compound & space group & functional & result \\
\hline
Ba$_2$Ni$_2$Si & R-3m, No. 166 & r2SCAN+rVV10 & mean Bader basin volume V$_{Bader}$ of Ba 38.8 Å^3; mean Bader basin volume V$_{Bader}$ of Ni 16.0 Å^3; mean Bader basin volume V$_{Bader}$ of Si 18.2 Å^3 \\
Sn$_2$TaNbTe$_4$ & P-6m2, No. 187 & r2SCAN+rVV10 & V$_{zz}$(Sn) 9.89 ×10²¹ V/m²; EFG asymmetry parameter η at the Sn site 0.00; V$_{zz}$(Ta) -14.3 ×10²¹ V/m²; EFG asymmetry parameter η at the Ta site 0.00; magnitude of C$_Q$(Ta) 1093 MHz; highest-frequency Ta NQR line 234 MHz \\
Na$_3$Nd$_3$ZrSe$_8$ & R-3m, No. 166 & r2SCAN+rVV10 & volume 28 Å^3/atom \\
Sr$_2$NpN$_3$ & Cmc2$_1$, No. 36 & r²SCAN & Np spin moment magnitude (with SOC) 1.62 Bohr magnetons \\